crystal & symmetry & system & method & result & experimental value \\
\hline
Cs2LiAuF6 (cesium lithium gold fluoride) & I4/mmm & +4.5% shear strain between [110] and [001] & rev-vdW-DF2 & theoretical band gap 1.8 eV & - \\
ordered W0.4Mo0.6 & I4/mmm & - & HSE06 & volume 16 Å³/atom & - \\
YSc2GaN4 (yttrium scandium gallium nitride) & Cmmm & -2.4% biaxial strain in the (001) plane & WC & theoretical smallest direct gap 0.275 eV & - \\
chalcopyrite ZnGeP2 & I-42d & +1.12% shear strain between [100] and [001] & HISS+SOC & theoretical band gap 2.1 eV & unstrained ZnGeP2 (chalcopyrite, I-42d): band gap 2.1 eV \\